First-principles data

## VNiPt in Imm2
r²SCAN results
calculated electronic band gap: 0.00 eV

## RbMnSeCl6 in P1
HSE results
calculated electronic band gap: 1.35 eV

## FeAgZn2 in P4/mmm
r²SCAN results
calculated electronic band gap: 0.00 eV

## CuAl2O4 in I4_1/amd
HSE results
calculated electronic band gap: 3.05 eV

## LiI·H2O in Pmma
HSE results
calculated electronic band gap: 4.81 eV

## BaCuGaP2 in C2/m
HSE results
calculated electronic band gap: 0.50 eV

## C12H9BrClN3O3 in Cc
HSE results
calculated electronic band gap: 3.36 eV

## K2AgVSe4 in Fddd
HSE results
calculated electronic band gap: 1.92 eV

## CdCl2-type CdBr2
HSE results
calculated electronic band gap: 4.02 eV
lab value: band gap 4.47 eV

## Tl3NdEr2S6 in C2/m
r²SCAN+rVV10 results
remark: 4f levels left out
calculated electronic band gap: 1.77 eV

## Sr3OSe2 in C2/c
HSE results
calculated electronic band gap: 3.57 eV

## β-Ba3Y(BO3)3
HSE results
calculated electronic band gap: 6.47 eV